Computed values

* hydroxylated h-La2O3(0001) with 10.0 OH nm⁻², O atom (bonded to C, and to 2 La of the surface) of intact adsorbed acetic acid, coverage 0.83 per nm²: r²SCAN ΔSCF on r²SCAN+rVV10 geometries (remark: its lab check passed, but had no case like this; one of several forms of this termination; the surface is metastable, as it has a lower form; the substrate's O line converged slowly; at best metastable, as a reacted form is lower; a bond of the surface opens; a little less sure, as it converged slowly) O 1s BE shift from the substrate signal 2.18 eV, final-state component of the O 1s CLS (referenced to the substrate line) 1.34 eV
* HfZrO4 in Pc, no. 7, La_Hf–Ta_Hf center, polar orthorhombic phase, Hf and Zr in alternate (001) planes, charge 0, atom: O with 1 Ta at 1.88 Å, 1 Zr at 2.22 Å and 1 La at 2.43 Å, 1.9 Å from the defect: HSE06 ΔSCF on r²SCAN geometries (remark: such values missed their lab check) O 1s XPS chemical shift vs. the equivalent site in the defect-free crystal 0.34 eV, O 1s XPS chemical shift vs. the mean of all oxygen sites in the defect-free crystal 0.10 eV
* a-In–Ga–Zn–O with cation ratio In:Ga:Zn = 2:1:1, O atom (of a hydroxyl; neighbours Zn at 2.00 Å (which has 4 O), In at 2.26 Å (5 O), In at 2.40 Å (5 O); H at 0.983 Å; 0.98 Å from the defect) at interstitial H (charge +1; as a hydroxyl; nearest metals Zn at 2.6 Å, In at 2.7 Å, In at 3.0 Å, In at 3.0 Å and In at 3.0 Å): HSE06 ΔSCF on r²SCAN geometries (remark: a learned potential made the glass; includes a lasting rearrangement of the glass; without the cell's charged background, about 0.2 eV higher per unit of positive charge) O 1s core-level binding energy shift relative to the O average in the defect-free film 1.29 eV
* α-cristobalite SiO2 (101) with silanol number α_OH = 4.9 nm⁻² (single silanols), O atom (in C3H9O4Si; bonded to 2 O) of the adsorbed product of the step O-SiMe2(OMe)* + O3 → O-SiMe(OMe)(OOOMe)* (earlier: SiMe2(OMe)2 binds at O-H and loses OMe as MeOH), coverage 0.61 per nm²: PBEsol ΔSCF on r²SCAN+rVV10 geometries (remark: not checked against measurements; the product may have lower forms; less sure, as electrons probably drifted into a level that the hole pulls down) core-level O 1s binding-energy shift relative to O bonded to 2 O in gaseous O3 -6.37 eV
* amorphous In-Ga-Zn oxide (In:Ga:Zn = 3:2:1), O atom (neighbours Ga at 1.84 Å (which has 4 O), Ga at 2.00 Å (5 O), Zn at 2.05 Å (4 O), Zn at 2.18 Å (5 O)), defect-free, quenched sample 7: r²SCAN ΔSCF (remark: not checked against measurements; a learned potential made the glass) O 1s core-level binding energy shift relative to the O average in the defect-free film 0.09 eV
* amorphous InZnO_x (In/Zn = 2/1), O atom (neighbours Zn at 2.01 Å (which has 4 O), In at 2.11 Å (5 O), In at 2.11 Å (6 O); 2.48 Å from the defect) at an O vacancy with one H 3.8 Å away (charge -1; as H on metal; the missing O was bonded to 3 In and 1 Zn; the metals nearest to the vacant site are Zn at 1.8 Å, In at 1.8 Å, In at 2.2 Å, Zn at 2.9 Å and In at 3.2 Å): r²SCAN ΔSCF (remark: not checked against measurements; a learned potential made the glass; it may ionize in a larger cell; metals trap two of the electrons, and in HSE06 such forms are almost never as stable as charge +1; without the cell's charged background, about 0.2 eV higher per unit of positive charge) O 1s core-level binding energy shift relative to the O average in the defect-free film -0.81 eV
* amorphous InGaO_x (In/Ga = 1/1), O atom (neighbours Ga at 1.85 Å (which has 4 O), Ga at 1.88 Å (5 O), In at 2.00 Å (5 O); 2.44 Å from the defect) at interstitial H (charge -1; as H on metal; nearest metals Ga at 1.8 Å, In at 2.1 Å, In at 2.3 Å, In at 3.0 Å and Ga at 3.3 Å): LAK ΔSCF on r²SCAN geometries (remark: not checked against measurements; a learned potential made the glass; usually not the lowest form at this charge; without the cell's charged background, about 0.2 eV higher per unit of positive charge) O 1s core-level binding energy shift relative to the O average in the defect-free film -0.56 eV
* HfO2 on InGa3Zn2O8 (both amorphous), O atom (bonded to 1 H at 0.97 Å and 1 Ga at 1.88 Å with an angle of 107°; bonded to the added H; 6.2 Å into the amorphous InGa3Zn2O8 from the interface) at an O vacancy with added 2 H (charge +4; 6.2 Å into the amorphous InGa3Zn2O8 from the interface) in a stack: PBEsol ΔSCF on HSE06 geometries (remark: atoms' shifts narrowly missed their lab check; one small model of the interface; includes a wider rearrangement of the stack; atoms move off their sites; the passivant doesn't stay bonded at the defect) O 1s BE shift vs. the same atom without the defect 1.26 eV, initial-state part of the defect-induced O 1s BE shift (same atom, with vs. without the defect) 0.73 eV, O 1s ΔBE, final-state part (with defect minus without, same atom) 0.53 eV
* Al2O3 on InGaZnO4 (both amorphous), O atom (bonded to 1 H at 0.97 Å, 1 Ga at 1.85 Å and 1 Zn at 1.94 Å; bonded to the added H; 1.5 Å into the amorphous InGaZnO4 from the interface) at Sn on Ga's site with added H (charge +2; 2.0 Å into the amorphous InGaZnO4 from the interface) in a stack: HSE06 ΔSCF (remark: atoms' shifts narrowly missed their lab check; one small model of the interface; includes a wider rearrangement of the stack) O 1s core-level shift with respect to the mean binding energy in the interior of a-InGaZnO4 without the defect 1.92 eV
* TiN(001)–amorphous HfO2–TiN(001) junction, O atom (bonded to 3 Hf at 2.04 to 2.13 Å; 2.0 Å from the defect's centre; 3.5 Å into the amorphous HfO2 from the electrode's outer plane) at interstitial H (1.6 Å into the amorphous HfO2 from the electrode's outer plane) in a stack: LAK ΔSCF on r²SCAN geometries (remark: atoms' shifts narrowly missed their lab check; one small model of the interface; the stack has a lower, rebuilt form; includes a wider rearrangement of the stack; atoms move off their sites; the shift's zero is unsure by a few tenths of an eV) O 1s CLS vs. the mean BE 3–5.5 Å from the metal in defect-free a-HfO2 -0.34 eV
* a-In–Ga–Zn–O with cation ratio In:Ga:Zn = 2:3:1, O atom (neighbours Ga at 1.95 Å (which has 4 O), In at 2.09 Å (4 O), In at 2.26 Å (5 O), In at 2.43 Å (6 O); 2.96 Å from the defect) at an O vacancy holding one H (charge +1; as H on metal; the missing O was bonded to 2 In and 2 Ga; nearest metals Ga at 1.9 Å, In at 2.3 Å, Ga at 2.5 Å, In at 2.8 Å and Ga at 3.6 Å): r²SCAN ΔSCF (remark: not checked against measurements; a learned potential made the glass; without the cell's charged background, about 0.2 eV higher per unit of positive charge) O 1s core-level binding energy shift relative to the O average in the defect-free film 0.68 eV
* amorphous In-Ga-Zn oxide (In:Ga:Zn = 1:3:2), O atom (of a hydroxyl; neighbours Zn at 2.00 Å (which has 5 O), In at 2.26 Å (4 O); H at 0.965 Å; 0.97 Å from the defect) at interstitial H (charge -1; as a hydroxyl; nearest metals Ga at 2.4 Å, Zn at 2.4 Å, In at 2.7 Å, Ga at 3.0 Å and Ga at 3.0 Å): r²SCAN ΔSCF (remark: a learned potential made the glass; metals trap two of the electrons, and in HSE06 such forms are almost never as stable as charge +1; without the cell's charged background, about 0.2 eV higher per unit of positive charge) O 1s core-level binding energy shift relative to the O average in the defect-free film 0.63 eV
* Al2O3 on InGaZn4O7 (both amorphous), O atom (bonded to 1 H at 1.00 Å, 1 Al at 1.91 Å and 2 Zn at 2.02 Å; bonded to the added H; 0.5 Å into the amorphous InGaZn4O7 from the interface) at W on Zn's site with added H (charge +5; 1.9 Å into the amorphous InGaZn4O7 from the interface) in a stack: HSE06 ΔSCF (remark: atoms' shifts narrowly missed their lab check; one small model of the interface; includes a wider rearrangement of the stack; an unsure alignment) O 1s BE shift vs. the same atom without the defect 1.85 eV
* a-In–Ga–Zn–O with cation ratio In:Ga:Zn = 1:3:6, O atom (of a hydroxyl; neighbours Ga at 1.92 Å (which has 4 O), Zn at 2.05 Å (4 O), Zn at 2.16 Å (4 O); H at 1.005 Å; 1.01 Å from the defect) at an O vacancy holding two H (charge +2; as one H on metal and a hydroxyl; the missing O was bonded to 4 Zn; nearest metals Zn at 1.8 Å, Zn at 2.1 Å, Zn at 2.7 Å, Zn at 2.9 Å and Ga at 3.5 Å): LAK ΔSCF on r²SCAN geometries (remark: a learned potential made the glass; without the cell's charged background, about 0.2 eV higher per unit of positive charge) O 1s core-level binding energy shift relative to the O average in the defect-free film 2.14 eV
* monoclinic HfO2 in P21/c, Nb on Hf's site next to Sn on Hf's site, charge +1, atom: O with 1 Sn at 2.07 Å, 1 Nb at 2.08 Å and 1 Hf at 2.10 Å, 2.1 Å from the defect: HSE06 ΔSCF on r²SCAN geometries (remark: such values missed their lab check) O 1s XPS chemical shift vs. the equivalent site in the defect-free crystal 0.48 eV, O 1s XPS chemical shift vs. the mean of all oxygen sites in the defect-free crystal 0.22 eV
* Mo(110)/m-HfO2(010)/Mo(110) stack with 5.6 extra O atoms per nm², added O atom (bonded to 3 Hf at 2.07 to 2.11 Å; 3.8 Å into the monoclinic HfO2(010) from the electrode's outer plane) at interstitial O (3.8 Å into the monoclinic HfO2(010) from the electrode's outer plane) in a stack: r²SCAN ΔSCF (remark: atoms' shifts narrowly missed their lab check; one small model of the interface; includes a wider rearrangement of the stack; atoms move off their sites; the shift's zero is unsure by a few tenths of an eV) O 1s core-level shift relative to the mean binding energy 3 to 5.5 Å from the metal in defect-free monoclinic HfO2(010) -0.27 eV